Computed values

- Na3LiAl4C4 in No. 187: r²SCAN volume 15 Å³/atom
- lithium peroxide in No. 64: HSE lattice constant a 5.260 Å, lattice constant b 5.143 Å, lattice constant c 5.138 Å, density 2.192 g/cm³, mean distance to the nearest neighbour 1.721 Å [observed: LiO (hexagonal, P63/mmc): density = 2.31 g/cm³ (298 K)]